Computed values

Within r²SCAN, the (211) pyrite-type platinum diantimonide surface in #205 is found to have an electron work function of 4.8 eV. Within r²SCAN+rVV10, the (113) surface of Ta5W3 in P4/mmm is found to have an electron work function of 4.1 eV. Within r²SCAN, the (21-32) hexagonal LaPt3Ga2 surface in #191 is found to have an electron work function of 4.0 eV. Within r²SCAN, the (111) cubic Ta3In surface in #225 is found to have an electron work function of 4.3 eV. the (101) orthorhombic NdNiGa surface in #62 (no spin) was studied in r²SCAN, where its electron work function equals 2.6 eV. Within r²SCAN+rVV10, the (111) cubic Sc6Ga2O surface in #225 is found to have an electron work function of 3.9 eV. the (110) tetragonal Nb3Ga surface in #86 was studied in PBEsol, where its electron work function equals 4.1 eV. the (21-30) hexagonal BaAg5 surface in #191 was studied in r²SCAN, where its electron work function equals 3.1 eV. Within r²SCAN, the (101) orthorhombic Li2SrMg10 surface in #69 is found to have an electron work function of 3.3 eV. the (11-2) monoclinic Ti2GeSi surface in #11 was studied in r²SCAN, where its electron work function equals 4.1 eV. Within RPBE, the (100) cubic Lu2Ni21B6 surface in #225 (no spin) is found to have an electron work function of 3.7 eV. Within r²SCAN, the (110) orthorhombic Ni7Pt3 surface in #25 is found to have an electron work function of 5.0 eV.